DFT results

NiMnTi2O6 in R3 by r2SCAN+U → Pugh's ratio B/G 2.32, longitudinal acoustic velocity 7.83 km/s, transverse sound velocity 4.10 km/s, mean acoustic wave velocity 4.58 km/s, T_Debye 623 K, minimum phonon thermal conductivity 1.9 W/mK
ordered LiTa₀.₅Nb₀.₅O₃ in No. 99 by r2SCAN → Pugh's ratio B/G 1.97, longitudinal acoustic velocity 6.64 km/s, transverse sound velocity 3.65 km/s, mean acoustic wave velocity 4.07 km/s, T_Debye 524 K, minimum phonon thermal conductivity 1.4 W/mK
V2PdN in Pmmn by r2SCAN (remark: metallic, and in good metals electrons carry most of the heat) → Pugh's ratio B/G 2.14, longitudinal acoustic velocity 6.54 km/s, transverse sound velocity 3.51 km/s, mean acoustic wave velocity 3.92 km/s, T_Debye 516 K, minimum phonon thermal conductivity 1.5 W/mK
MgAgSe₂ in No. 123 by r2SCAN (remark: metallic, and in good metals electrons carry most of the heat) → Pugh's ratio B/G 2.13, longitudinal acoustic velocity 4.50 km/s, transverse sound velocity 2.42 km/s, mean acoustic wave velocity 2.70 km/s, T_Debye 294 K, minimum phonon thermal conductivity 0.69 W/mK